Calculated properties

Q: What does PBE0-D3(BJ)//ωB97X-D3(BJ) give for the gas-phase ion-pair formation e⁻ + HfH2Cl2 → HfHCl2⁺ + H⁻ + e⁻ (remark: not checked against measurements)?
A: The 0 K thermochemical threshold energy is 10.14 eV.

Q: What does ωB97M-V//ωB97X-D3(BJ) give for dissociative ionization of gaseous CF2Br into CF2 + Br⁺ + 2 e⁻ by electron impact (remark: not checked against measurements)?
A: The 0 K thermochemical threshold energy is 12.98 eV.